Crystal, Space group, Theory, Remark, E_form [eV per atom]
AlCd3Pd4, I4/mmm, HSE06, -, -0.67
Pd6Te5S, R32, PBEsol, -, -0.33
Zn3SiO2F6, P-3m1, SCAN+rVV10, -, -2.58
In4BAs3Sb2, Cm, SG4, -, 0.06
delafossite silver indium oxide, R-3m, optPBE-vdW, -, -1.21
Ti2Rh2Co2ZnAl, P-4m2, r2SCAN+rVV10, -, -0.67
ordered PbSe0.5Te0.5, Pmn21, MACE-MPA-0 (machine-learned potential), doubtful: it includes the strain energy of another functional's geometry, -0.48
In2CaTe4, I422, AM05, -, -0.63
Al7Pd3, Im-3m, r2SCAN, -, -0.55
CrTiZr4N6, C2/m, PBEsol, -, -1.49
CuKH3, I4/mmm, MS1, -, -0.04
RhBaPO6, P-31c, MACE-MPA-0 (machine-learned potential), -, -1.89
ZnSc6S2, P-62m, PBEsol, -, -0.82
CdPb2Br6, P-31m, LDA, doubtful: it includes the strain energy of another functional's geometry, -1.12
MnCo4Ga5, P4/mmm, optPBE-vdW, doubtful: it includes the strain energy of another functional's geometry, -0.19
AgZrF6, Fm-3m, SevenNet-l3i5 (machine-learned potential), -, -2.73
Sn2CdO2Cl2, C2/m, LDA, doubtful: it includes the strain energy of another functional's geometry, -1.44
GaNiW6, Pm-3, r2SCAN, -, 0.11
AlInCu2O4, P2/m, SevenNet-l3i5 (machine-learned potential), -, -1.55
Ga7As3Bi4, R3m, r2SCAN, -, -0.14
AgCuSi4P6, Cm, vdW-DF-cx, doubtful: it includes the strain energy of another functional's geometry, -0.15
Ga3ScC3, P63/mmc, PBEsol, -, 0.05
Al8PtIrFe6, I4/mmm, PBEsol, -, -0.54
C6H21AlN3P, Cc, LDA, doubtful: it includes the strain energy of another functional's geometry, -0.22
Cu2ZnCl4, I-42m, LDA, doubtful: it includes the strain energy of another functional's geometry, -0.84
Sc2Bi2BaO7, R32, r2SCAN, -, -2.53
Cd2Mg5Ba, Immm, r2SCAN, -, -0.15
C4H9AsO4S, Pc, r2SCAN+D4, -, -0.46
Zn10PtNi, Imm2, PET-OMat-S (machine-learned potential), -, -0.19
MoHgBa2O6, I4/m, r2SCAN, -, -2.33
SnNiSm2O6, P4/mmm, PBEsol, -, -2.17
GeZr3O8, P-4m2, PBEsol, -, -2.96